| crystal | symmetry | functional | result |
|---|---|---|---|
| K2Pu(BO3)2 | #166 | HSE06 | calculated min. direct gap 2.77 eV |
| Rb3PaU3S8 | R-3m | HSE06 | calculated min. direct gap 0.40 eV |
| FrICl6 | #166 | r2SCAN+rVV10 | calculated min. direct gap 2.45 eV; calculated E_g^SOC 2.01 eV; calculated spin-orbit-corrected direct band-gap energy 2.01 eV |
| MnSc2TiO6 | R3 | HSE06 | calculated min. direct gap 3.70 eV |
| FeGa2SnO6 | #1 | HSE06 | calculated min. direct gap 1.27 eV; calculated E_g^SOC 1.15 eV |
| Sr4Sn4O11 | P1 | HSE06 | calculated min. direct gap 2.11 eV; calculated E_g^SOC 1.93 eV; calculated spin-orbit-corrected direct band-gap energy 2.11 eV |
| K3SiTe3 | #12 | r2SCAN+rVV10 | calculated min. direct gap 2.45 eV; calculated E_g^SOC 2.12 eV |
| SrLa5F17 | #1 | HSE06 | calculated min. direct gap 8.88 eV; calculated E_g^SOC 8.80 eV |
| Tl2Fe(SO4)2·6H2O | P21/c | HSE06 | calculated min. direct gap 3.88 eV; calculated E_g^SOC 3.58 eV |
| RbTl2MnBr6 | #1 | HSE06 | calculated min. direct gap 0.91 eV; calculated E_g^SOC 0.79 eV |
| C13H7F4N | P21 | r2SCAN+rVV10 | calculated min. direct gap 2.81 eV |
| PbZnBP2O9 | #2 | HSE06 | calculated min. direct gap 2.63 eV; calculated E_g^SOC 2.62 eV |